DFT results

Formula; Space group; Theory; Result
CaThIr; P2_1/m, No. 11; r²SCAN+rVV10; magnetization M 0.00 μ_B/atom
LaPt2Si; Cmcm, No. 63; r2SCAN meta-GGA; enthalpy of formation -1.23 eV atom⁻¹
(Mg, As) pair in the Al8Ga28N36 host; -; HSE06 with charge correction, and PBE+U band edges corrected to HSE06; "trap level above the valence band edge 1.413 eV; emission energy 1.96 eV"
Ca2MnIrSi2; P2_1/m, No. 11; r2SCAN meta-GGA; volume 19.4 Å³/atom
defect chalcopyrite ZnIn2Te4(100); -; HSE06, with the vacuum from r²SCAN+rVV10; "ionization potential from the HSE06 hybrid functional 5.96 eV; hybrid-functional (HSE06) electron affinity at the most stable facet 4.13 eV"
Si: the Si(001) surface with 1 N, 3 P and 2 H added, and 3 Si removed, structure 25a31e; -; PBEsol; E − E_start 0.07 eV
BeW2S7; C2, No. 5; r²SCAN+rVV10; magnetization M 0.00 μ_B/atom
Pd(100)/NiO/MgO heterostructure under 0.3% compressive strain; -; r²SCAN; "work function Φ 3.16 eV; ΔE_ordering 49.7 meV; work of separation 1.32 J m-2"